DFT results

DD-r2SCAN run on beta-silicon nitride (P6₃/m, No. 176), substitutional As on the Si site, total magnetic moment 1 μB for q = 0 and 0 μB for q = -1, metastable configuration at q = 0 (remark: it has rearranged away from the named sites; one charge is never the lowest (negative U)) finished: transition level ε(0/1-) measured from the VBM = 2.36 eV, transition level ε(0/1-) measured down from the CBM = 4.60 eV
dielectric-dependent range-separated hybrid r2SCAN run on Re on Hf's site beside a vacancy of S in free-standing monolayer 1T-HfS2 (remark: such values missed their lab check) finished: transition level ε(2+/1+) measured from the VBM = 1.39 eV, transition level ε(2+/1+) measured down from the CBM = 1.67 eV, ε(+2/+1) − E_vac = -6.11 eV, transition level ε(1+/0) measured from the VBM = 1.73 eV, transition level ε(1+/0) measured down from the CBM = 1.32 eV, ε(+1/0) − E_vac = -5.76 eV
dielectric-dependent range-separated hybrid r2SCAN run on Pd at the S site of monolayer PdS₂ in the pentagonal phase (free-standing) (remark: such values missed their lab check) finished: transition level ε(0/1-) measured from the VBM = 2.46 eV, transition level ε(0/1-) measured down from the CBM = 0.30 eV, ε(0/-1) − E_vac = -4.07 eV
r2SCAN+rVV10 with HSE06 band edges run on rhombohedral molybdenum disulphide, interstitial Mg (remark: a lower state may be missing) finished: transition level ε(2+/1+) measured from the VBM = 1.13 eV, transition level ε(2+/1+) measured down from the CBM = 0.30 eV
HSE06 run on hexagonal La2O3 (P-3m1), Pd on La's site (remark: less sure for a partly filled d or f shell; r2SCAN misplaces the host's 4f levels; the host's gap may be too narrow) finished: transition level ε(3+/2+) measured from the VBM = 0.80 eV, transition level ε(3+/2+) measured down from the CBM = 4.47 eV, transition level ε(2+/1+) measured from the VBM = 1.24 eV, transition level ε(2+/1+) measured down from the CBM = 4.04 eV, transition level ε(1+/1-) measured from the VBM = 1.28 eV, transition level ε(1+/1-) measured down from the CBM = 4.00 eV
DD-RSH-CAM + a hydrogenic model with r2SCAN's band mass run on romarchite (tin monoxide), substitutional Ta on the Sn site (remark: an unsure finite-size correction; spin-orbit coupling matters here, and is left out; less sure for a partly filled d or f shell; the host's gap may be too wide; this method missed its lab check) finished: transition level ε(1+/0) measured from the VBM = 0.49 eV, transition level ε(1+/0) measured down from the CBM = 0.01 eV
r2SCAN run on magnesium oxide (MgO) (Fm3̄m, No. 225), substitutional P on the O site, M_tot = 1 μ_B at q = +4, M_tot = 0 μ_B at q = +3 (remark: it has rearranged away from the named sites; one charge is never the lowest (negative U); an unsure charge correction; this method missed its lab check) finished: transition level ε(4+/3+) measured from the VBM = 0.51 eV, transition level ε(4+/3+) measured down from the CBM = 5.19 eV
DD-RSH-CAM run on HZO (HfZrO₄) (Cmmm, No. 65), interstitial As (remark: a lower state may be missing; a charge may not be stable; this method missed its lab check) finished: transition level ε(3-/4-) measured from the VBM = 5.76 eV, transition level ε(3-/4-) measured down from the CBM = 0.70 eV
HSE06 run on diamond cubic Si (Fd-3m), C on Si's site next to Zn on Si's site, net spin 1 μB at charge -1 and 0 μB at charge -2 finished: transition level ε(1-/2-) measured from the VBM = 0.67 eV, transition level ε(1-/2-) measured down from the CBM = 0.47 eV
r2SCAN+rVV10+SOC run on an adatom of H on the S face on free-standing monolayer MoSSe (Janus 2H) (remark: such values missed their lab check) finished: transition level ε(1+/0) measured from the VBM = 1.06 eV, transition level ε(1+/0) measured down from the CBM = 0.54 eV, ε(+1/0) − E_vac = -4.76 eV, transition level ε(0/1-) measured from the VBM = 1.75 eV, transition level ε(0/1-) measured down from the CBM = -0.15 eV, ε(0/-1) − E_vac = -4.06 eV
DD-r2SCAN run on alpha-aluminum oxide, interstitial Co, M_tot = 3 μ_B at q = +2, M_tot = 2 μ_B at q = +1 finished: transition level ε(2+/1+) measured from the VBM = 4.90 eV, transition level ε(2+/1+) measured down from the CBM = 5.25 eV
DD-RSH-CAM run on alpha-quartz silica (P3₂21, No. 154), substitutional Sc on the Si site (remark: less sure for a partly filled d or f shell; the host's gap may be too wide; this method missed its lab check) finished: transition level ε(0/1-) measured from the VBM = 3.70 eV, transition level ε(0/1-) measured down from the CBM = 7.22 eV